BiIrS3 (#62) / r²SCAN+rVV10 / energy of formation -0.49 eV per atom
Tl4Ni7(PO4)6 (#8) / r²SCAN+U / computed band gap 3.29 eV
Cu3ScS4 (#160) / DFT-r2SCAN / density 4.37 g/cm³ / cohesive energy 4.21 eV/atom / states at Fermi level 0.413 per eV per atom
NiPd2Te2 (#115) / DFT-r2SCAN / energy of formation -0.22 eV per atom
PrThAsTe (#160) / r²SCAN+rVV10 / density 8.03 g/cm³ / energy above competing phases 22 meV/atom / states at Fermi level 0.37 per eV per atom
Na3In3Te2Se4 (R3m) / DFT-HSE06 / computed band gap 0.66 eV
Na2MnTeO6 (#14) / DFT-PBE / volume 10.8 Å³ per atom
yttrium monotelluride (#194) / DFT-PBE / density 6.09 g/cm³ / cohesive energy 4.59 eV/atom / states at Fermi level 0.55 per eV per atom